Si-Sn bond breaking by HF$_{2}$⁻(aq) in SiGeSn modeled as a Si(OH)$_{3}$-SnH$_{3}$ cluster, with 3 extra explicit water molecules and 1 M etchant, via an associative route by ωB97M-V/SMD//B3LYP-D4 (remark: this method missed its lab check; the change with temperature is unreliable) -> largest free energy barrier at 80 °C measured from the reactants or any preceding minimum 49.6 kJ/mol, log10 of the per-bond transition state theory rate in s⁻¹ at 80 °C in 1 M etchant 5.5
HF$_{2}$⁻-induced Si–Si cleavage of Si(SiH$_{3}$)(OH)F-SiH$_{3}$ in water (cluster model for Si), with 3 extra explicit water molecules and 1 M etchant, via an associative route by ωB97M-V/SMD//B3LYP-D4 (remark: this method missed its lab check; the change with temperature is unreliable) -> largest free energy barrier at 80 °C measured from the reactants or any preceding minimum 62.1 kJ/mol, log10 of the per-bond transition state theory rate in s⁻¹ at 80 °C in 1 M etchant 3.7
aqueous cleavage of the Sn-O bond of Sn(OH)3-OZn(OH)(H2O)2 (a cluster model of an oxide of In, Ga, Zn or Sn, such as IGZO or ITO) by HF, 3 extra explicit H2O, [etchant] = 1 M, incoming ligand coordinates to the metal first by ωB97M-V/SMD//B3LYP-D4 (remark: this method missed its lab check; the change with temperature is unreliable; the metal has fewer neighbors than in many solids, so may react far more easily than its film; the metal may hold too few waters; ωB97M-V's barriers on metals are below measured ones; forms with a further bridge, which can be much lower, were left out) -> largest free energy barrier at 80 °C measured from the reactants or any preceding minimum 63.0 kJ/mol, log10 of the per-bond transition state theory rate in s⁻¹ at 80 °C in 1 M etchant 3.6
Ti-O bond breaking by H2O in the water-solvated TiF$_{3}$-OTi(OH)$_{3}$ cluster model of TiO$_{2}$, hydrolysis in pure water, 3 additional explicit water molecules by ωB97M-V/SMD//B3LYP-D4 (remark: this method missed its lab check; the change with temperature is unreliable; the metal has fewer neighbors than in many solids, so may react far more easily than its film; the metal may hold too few waters; ωB97M-V's barriers on metals are below measured ones; forms with a further bridge, which can be much lower, were left out) -> largest free energy barrier at 80 °C measured from the reactants or any preceding minimum 59.3 kJ/mol, decadic logarithm of the Eyring–Polanyi rate per bond in s⁻¹ at 80 °C in neat water 4.1, largest free energy barrier at 160 °C measured from the reactants or any preceding minimum 61.2 kJ/mol, decadic logarithm of the Eyring–Polanyi rate per bond in s⁻¹ at 160 °C in neat water 5.6
Ti(OH)$_{3}$-NH$_{2}$ + HF$_{2}$⁻ reaction in water (Ti–N cleavage, cluster model of an oxidized Ti nitride surface), 3 extra explicit H2O, [etchant] = 1 M, incoming ligand coordinates to the metal first by ωB97M-V/SMD//B3LYP-D4 (remark: this method missed its lab check; the change with temperature is unreliable; the metal has fewer neighbors than in many solids, so may react far more easily than its film; the metal may hold too few waters; ωB97M-V's barriers on metals are below measured ones) -> largest free energy barrier at 80 °C measured from the reactants or any preceding minimum 25.8 kJ/mol, log10 of the per-bond transition state theory rate in s⁻¹ at 80 °C in 1 M etchant 9.1
aqueous-phase reaction of HF$_{2}$⁻ with GeHF$_{2}$-GeH$_{3}$ (Ge cluster model) that breaks the Ge-Ge bond, with 3 extra explicit water molecules and 1 M etchant, via an associative route by ωB97M-V/SMD//B3LYP-D4 (remark: this method missed its lab check; the change with temperature is unreliable; B3LYP-D4 and ωB97M-V disagree, so the saddle may be misplaced; ωB97M-V's barriers for Ge and SiGe are far above those from measured etch rates) -> largest free energy barrier at 80 °C measured from the reactants or any preceding minimum 144.3 kJ/mol, log10 of the per-bond transition state theory rate in s⁻¹ at 80 °C in 1 M etchant -8.5
silicon–chlorine bond cleavage in SiCl$_{3}$-Cl by HF under aqueous conditions, with 3 extra explicit water molecules and 1 M etchant, via an associative route by ωB97M-V/SMD//B3LYP-D4 (remark: this method missed its lab check; the change with temperature is unreliable) -> largest free energy barrier at 80 °C measured from the reactants or any preceding minimum 68.0 kJ/mol, log10 of the per-bond transition state theory rate in s⁻¹ at 80 °C in 1 M etchant 2.8
splitting of the Ge–Ge bond of the SiGe model cluster Ge(SiH$_{3}$)$_{2}$(OH)-GeH$_{3}$ in water with OH⁻ as the etching species, with 3 extra explicit water molecules and 1 M etchant, via an associative route by ωB97M-V/SMD//B3LYP-D4 (remark: this method missed its lab check; the change with temperature is unreliable; ωB97M-V's barriers for Ge and SiGe are far above those from measured etch rates) -> largest free energy barrier at 80 °C measured from the reactants or any preceding minimum 102.0 kJ/mol, log10 of the per-bond transition state theory rate in s⁻¹ at 80 °C in 1 M etchant -2.2
AcOOH-mediated oxidation of the silicon model compound Si(SiH$_{3}$)(OH)$_{2}$–SiH$_{3}$ at its Si–Si bond in water, 3 additional explicit water molecules, 1 M etchant, stepwise oxidation by ωB97M-V/SMD//B3LYP-D4 (remark: this method missed its lab check; the change with temperature is unreliable) -> largest free energy barrier at 80 °C measured from the reactants or any preceding minimum 86.2 kJ/mol, log10 of the per-bond transition state theory rate in s⁻¹ at 80 °C in 1 M etchant 0.1
the aqueous cleavage of the Si-Si bond of SiH2(OH)-SiH2OH (a cluster model of silicon) by HF, 3 further explicit waters, etchant at 1 mol/L, associative path by ωB97M-V/SMD//B3LYP-D4 (remark: this method missed its lab check; the change with temperature is unreliable) -> largest free energy barrier at 80 °C measured from the reactants or any preceding minimum 73.1 kJ/mol, log10 of the per-bond transition state theory rate in s⁻¹ at 80 °C in 1 M etchant 2.1
the aqueous oxidation of the Si-Ge bond of SiH2(OH)-Ge(GeH3)3 (a cluster model of SiGe) by H2O2, 3 further explicit waters, etchant at 1 mol/L, multistep oxidation by ωB97M-V/SMD//B3LYP-D4 (remark: this method missed its lab check; the change with temperature is unreliable; ωB97M-V's barriers for Ge and SiGe are far above those from measured etch rates) -> largest free energy barrier at 80 °C measured from the reactants or any preceding minimum 98.2 kJ/mol, log10 of the per-bond transition state theory rate in s⁻¹ at 80 °C in 1 M etchant -1.7
Zr(OH)$_{3}$-NH$_{2}$ + OH⁻ reaction in water (Zr–N cleavage, cluster model of an oxidized Zr nitride surface), explicit solvation by 3 extra waters, 1 molar etchant, hydrolytic mechanism by ωB97M-V/SMD//B3LYP-D4 (remark: this method missed its lab check; the change with temperature is unreliable; the metal has fewer neighbors than in many solids, so may react far more easily than its film; the metal may hold too few waters; ωB97M-V's barriers on metals are below measured ones) -> largest free energy barrier at 80 °C measured from the reactants or any preceding minimum 41.0 kJ/mol, log10 of the per-bond transition state theory rate in s⁻¹ at 80 °C in 1 M etchant 6.8
aqueous cleavage of the Si-Cl bond of Si(OSiH3)(OH)2-Cl (a cluster model of SiO2 with leftover Cl) by water (helped by HF), with 3 extra explicit water molecules and 1 M etchant, via an associative route by ωB97M-V/SMD//B3LYP-D4 (remark: this method missed its lab check; the change with temperature is unreliable) -> largest free energy barrier at 80 °C measured from the reactants or any preceding minimum 56.1 kJ/mol, log10 of the per-bond transition state theory rate in s⁻¹ at 80 °C in 1 M etchant 4.6
aqueous cleavage of the Si-N bond of Si(SiH3)(NH2)2-NHSiH3 (a cluster model of silicon-rich nitride) by H3PO4, with 3 extra explicit water molecules and 1 M etchant, via an associative route by ωB97M-V/SMD//B3LYP-D4 (remark: this method missed its lab check; the change with temperature is unreliable; probably overstates the barrier, as another protonated group would leave first; ωB97M-V's Si-N barriers are far below those from measured etch rates) -> largest free energy barrier at 80 °C measured from the reactants or any preceding minimum 69.8 kJ/mol, log10 of the per-bond transition state theory rate in s⁻¹ at 80 °C in 1 M etchant 2.5, largest free energy barrier at 160 °C measured from the reactants or any preceding minimum 72.7 kJ/mol, log10 of the per-bond transition state theory rate in s⁻¹ at 160 °C in 1 M etchant 4.2
aqueous cleavage of the Si-N bond of SiCl(OH)2-NHSiH3 (a cluster model of nitride with leftover Cl) by H3PO4, with 3 extra explicit water molecules and 1 M etchant, via an associative route by ωB97M-V/SMD//B3LYP-D4 (remark: this method missed its lab check; the change with temperature is unreliable; ωB97M-V's Si-N barriers are far below those from measured etch rates) -> largest free energy barrier at 80 °C measured from the reactants or any preceding minimum 50.8 kJ/mol, log10 of the per-bond transition state theory rate in s⁻¹ at 80 °C in 1 M etchant 5.4, largest free energy barrier at 160 °C measured from the reactants or any preceding minimum 68.4 kJ/mol, log10 of the per-bond transition state theory rate in s⁻¹ at 160 °C in 1 M etchant 4.7
the aqueous cleavage of the Si-N bond of SiCl(OH)2-NHSiH3 (a cluster model of nitride with leftover Cl) by OH⁻, 3 further explicit waters, etchant at 1 mol/L, associative path by ωB97M-V/SMD//B3LYP-D4 (remark: this method missed its lab check; the change with temperature is unreliable; a lower path may exist; ωB97M-V's Si-N barriers are far below those from measured etch rates) -> largest free energy barrier at 80 °C measured from the reactants or any preceding minimum 77.9 kJ/mol, log10 of the per-bond transition state theory rate in s⁻¹ at 80 °C in 1 M etchant 1.4